HISS run on F₆Mn₂Sr [P3̄1m], (101̄1)-oriented surface, 7.0 Å thick layer finished: electron affinity = 1.7 eV